Formula & Functional & Remark & ΔH_diss(298 K) of the bond [kJ mol⁻¹] & ΔS(298 K, 1 bar) for the reaction [J/(mol K)] \\
\hline
the gas-phase reaction V(NHtBu)4 → V(NHtBu)3 + NHtBu & PBE0-D3(BJ) & not checked against measurements & 294.5 & 217 \\